First-principles data

Q: What does DFT-PBEsol give for Ru5Ir (R32)?
A: The basal-plane resistivity scaling figure of merit (ρ_0λ) is 5.842 10⁻¹⁶ Ω m², the ρλ product along [001] is 4.330 10⁻¹⁶ Ω m², the Poisson's ratio (Hill) is 0.250, the longitudinal wave speed c_L in a polycrystal is 6.681 km s⁻¹, the polycrystalline transverse sound velocity is 3.855 km s⁻¹ and the θ_D from elastic constants is 536.1 K.

Q: What does DFT-PBEsol give for VNbCN (R3m)?
A: The basal-plane resistivity scaling figure of merit (ρ_0λ) is 7.787 10⁻¹⁶ Ω m² and the ρλ product along [001] is 15.00 10⁻¹⁶ Ω m².

Task: estimate the DFT-PBEsol result for NbSiC2 (P3m1).
Answer: basal-plane resistivity scaling figure of merit (ρ_0λ) 12.17 10⁻¹⁶ Ω m², ρλ product along [001] 7.816 10⁻¹⁶ Ω m², Poisson's ratio (Hill) 0.309, longitudinal wave speed c_L in a polycrystal 7.990 km s⁻¹, polycrystalline transverse sound velocity 4.200 km s⁻¹ and θ_D from elastic constants 608.1 K

Task: estimate the DFT-PBEsol result for TiCd (P4/nmm) (biaxially strained by +3% in the (001) plane, cell otherwise fixed).
Answer: basal-plane resistivity scaling figure of merit (ρ_0λ) 14.27 10⁻¹⁶ Ω m², ρλ product along [001] 18.32 10⁻¹⁶ Ω m² and mean biaxial stress (tension positive) 5.757 GPa